a Ga vacancy near the interface of amorphous SiO2 on amorphous InGaZnO4, 2.6 Å into the amorphous InGaZnO4 from interface 1 / HSE06 (remark: one site in one model; a metastable level; the defect moves or rebonds away from this site; includes a wider rearrangement of the stack; this method missed its lab check) / E_t − E_v (+2/+1), a-InGaZnO4 1.18 eV
oxygen vacancy with incorporated sulfur near the interface between amorphous Al2O3 and the amorphous InGaZnO4 beneath it, at a depth of 2.4 Å in amorphous InGaZnO4 from interface 1 / TASK (remark: one site in one model; a metastable level in HSE06; the glass itself may hold the carrier; the passivant doesn't stay bonded at the defect; includes a wider rearrangement of the stack; the same calculation in HSE06 missed its lab check) / E_t − E_v (+5/+4), a-InGaZnO4 0.77 eV